## La4PTe3 (Pm-3m)
PBEsol results
remark: doubtful
energy of mixing from LaTe and LaP in the Fm-3m structure: 41.54 meV/atom